Computed values

Al5PAs3Sb (space group Imm2) by PET-MAD-S 1.6+D3(BJ) (machine-learned potential) (remark: without LO-TO splitting) → highest phonon wavenumber at q = 0 (without LO–TO splitting) 426 cm^-1
H6IrLa (space group R-3m), +1.2% biaxial strain in the (11-20) plane by r2SCAN (remark: without LO-TO splitting) → highest phonon wavenumber at q = 0 (without LO–TO splitting) 2149 cm^-1
Cu2Nb (space group I4/mmm) by PET-OMat-S (machine-learned potential) → VRH shear modulus G 56.41 GPa, Young's modulus E in the Hill approximation 150.4 GPa, stiffness matrix element C11 241.1 GPa, stiffness matrix element C12 114.8 GPa, stiffness matrix element C13 119.2 GPa, stiffness matrix element C33 177.1 GPa
IrKSe2 (space group R-3m) by PET-OMAD-S (machine-learned potential) (remark: without LO-TO splitting) → highest phonon wavenumber at q = 0 (without LO–TO splitting) 218 cm^-1
Li2CdI4 (space group P-42m) by r2SCAN → lowest optical phonon frequency at Γ (imaginary shown as negative) 39.81 cm^-1
CaCu2ScTa (space group I-4m2) by r2SCAN → density ρ 6.479 g/cm^3
MgPb2S3SnTe (space group Pm) by PBEsol → VRH shear modulus G 21.87 GPa, Young's modulus E in the Hill approximation 56.68 GPa, Γ-point frequency of the computational cell's topmost phonon branch 250.1 cm^-1, mixing energy relative to MgPb2SnTe4 and MgPb2SnS4 in the P2/m structure 27.40 meV per atom, ν (Hill average) 0.296, longitudinal wave velocity of the polycrystalline aggregate 3.446 km/s
half-Heusler BiHfRh by PBEsol → formation energy from the elements -0.7 eV/atom